Computed values

PBEsol+SOC run on Fe4CoIn2 (R-3m), +1.5% uniaxial strain along [0001] finished: density of electronic states g(E) within roughly 0.2 eV on either side of the Fermi level = 0.677 states/eV per atom, largest atomic spin magnetic moment = 2.428 Bohr magnetons, largest orbital moment magnitude on any atom = 0.059 Bohr magnetons
GGA-PBEsol run on PdCd (#221), at the lattice parameters of PdIn finished: theoretical band gap = 0.0 eV
r2SCAN-L run on VS2H (R3m), +2% uniaxial strain along [1-100] (remark: doubtful) finished: effective mass of electrons = 1.12 m₀
r²SCAN run on palladium silicide (#194), P = 10 GPa finished: ΔV/V0 = -4.859 %
r²SCAN run on chromium diboride (#166), +2.4% equibiaxial strain in (10-10) finished: theoretical band gap = 0.0 eV [experiment: unstrained CrB2 (P6/mmm): band gap 0 eV (a metal, no gap)]
DFT-LDA run on MgCdY6In4 (#123) finished: density of electronic states g(E) within roughly 0.4 eV on either side of the Fermi level = 0.686 states/eV per atom
PET-OMat-S (machine-learned potential) run on V2Pd2GeSi (#26) finished: lowest Γ-point phonon frequency excluding acoustic modes (imaginary reported as negative) = 90.88 cm-1
rVV10 run on C4H5NO3 (#19), P = 2 GPa (remark: doubtful) finished: effective mass of electrons = 5.89 m₀
SevenNet-l3i5 (machine-learned potential) run on AgSbTe (#62) finished: formation energy from the elements = -0.1 eV per atom
RS-DDH run on AlWN3 (#26) finished: theoretical direct gap Eg,dir = 2.635 eV, median ħω of optical transitions = 6.203 eV
HSE06+D3(BJ) run on C16H12O2Se9 (#2) finished: theoretical band gap = 1.9 eV
MACE-MPA-0 (machine-learned potential) run on Fe2Pd8Ru (#12) finished: bulk modulus K = 172 GPa
GGA-PBEsol run on CeMnCuGe2 (I-4m2) finished: density ρ = 7.816 g/cc, average nearest-neighbor distance ⟨dNN⟩ = 2.574 Å, unit-cell parameter a = 4.064 Å, avg. NN distance at the Cu site (4 neighbors) = 2.434 Å
LAK run on TaTiSi (#189) finished: density of electronic states g(E) within roughly 0.2 eV on either side of the Fermi level = 0.722 states/eV per atom
r2SCAN+D3(BJ) run on AuPTe2 (Pm) finished: density of electronic states g(E) within roughly 0.2 eV on either side of the Fermi level = 0.351 states/eV per atom, average vF = 5.281 10⁵ m/s, Voigt–Reuss–Hill shear modulus = 10.18 GPa, Young's modulus E in the Hill approximation = 26.42 GPa, Poisson's ratio (Voigt–Reuss–Hill average) = 0.297
HSE run on Na2InGaS4 (#38) (remark: doubtful) finished: hole effective mass (harmonic mean over directions) = 1.617 m₀
GGA-PBEsol run on cobalt niobate (#12) (remark: without LO-TO splitting) finished: highest-frequency Γ mode without LO–TO splitting = 824 cm-1
HSE06+D3 run on C6H6Se4 (#4), P = 1 GPa finished: unit-cell parameter a = 6.356 Å, unit-cell edge length b = 9.355 Å, length of lattice vector c = 7.367 Å, density ρ = 3.045 g/cc, average nearest-neighbor distance ⟨dNN⟩ = 1.334 Å, shortest H–neighbor distance in the first coordination shell = 1.084 Å
r²SCAN run on Rb3CoH6 (#225), P = 3 GPa finished: unit-cell parameter a = 8.239 Å, density ρ = 3.818 g/cc, average nearest-neighbor distance ⟨dNN⟩ = 1.928 Å, avg. NN distance at the Co site (6 neighbors) = 1.540 Å
r²SCAN run on Sc2HfZr3Zn6 (I4mm), -1% biaxial strain in the (001) plane finished: strain perpendicular to the (001) plane = 1.525 %
DFT-LDA run on TiNb2Si2 (#127), -2.25% equibiaxial strain in (001) finished: density of electronic states g(E) within roughly 0.2 eV on either side of the Fermi level = 0.287 states/eV per atom
vdW-DF-C09 run on Zn2Ga2N2SO (Pm) finished: theoretical direct gap Eg,dir = 0.307 eV
GGA-PBEsol run on Sc4PtNi2Sn (#166) (remark: without LO-TO splitting) finished: highest-frequency Γ mode without LO–TO splitting = 255 cm-1
r²SCAN run on NiCu6 (C2/m), -0.75% uniaxial strain along [010] finished: unit-cell parameter a = 8.344 Å, unit-cell edge length b = 2.498 Å, length of lattice vector c = 7.583 Å, density ρ = 9.294 g/cc, average nearest-neighbor distance ⟨dNN⟩ = 2.497 Å, shortest Ni–neighbor distance in the first coordination shell = 2.495 Å